## CsMg2Be2As3 in Pmmm
r²SCAN results
electron effective mass: 0.36 m₀

## ScRh4In3 in Pmmm, +3% uniaxial strain along [010], other dimensions held
r²SCAN results
mean distance to the closest neighbouring atom: 2.774 angstrom
shortest bond length from Rh to its first coordination sphere: 2.765 angstrom
longest Rh–neighbour distance in the first coordination sphere: 3.357 angstrom

## HfCo2Sn in P42/mmc
GGA-PBEsol results
crystallographic density D_x: 11.60 g/cc
mean distance to the closest neighbouring atom: 2.666 angstrom
cell parameter a: 6.181 angstrom
c lattice constant: 6.220 angstrom
experimental value: HfCo2Sn (AlCu2Mn type, Fm-3m): density 11.56 g/cm³ (X-ray density)

## ZrPdSi in P-62m
PET-OMat-S (machine-learned potential) results
G_Hill: 69.94 GPa
VRH-averaged elastic modulus E: 181.7 GPa
energy relative to the Pnma phase: 42.89 meV per atom
ν_H: 0.299
aggregate compressional wave velocity V_P: 5.702 km/s
polycrystalline transverse sound velocity: 3.054 km/s

## Co2S in Cmcm
r2SCAN+D3(BJ) results
mean density of states in a window of roughly ±0.2 eV centred on E_F: 0.851 states/eV per atom

## Mo4Fe in I4/m
BLYP results
magnetic moment per atom: 0.47 μB per atom

## Ti10Zn8GaGe in I4/mmm
PET-MAD-S 1.6 (machine-learned potential) results
heat of formation: -0.30 eV atom⁻¹

## La4GeP2Se in Imma
GGA-PBEsol results
calculated energy gap: 0.00 eV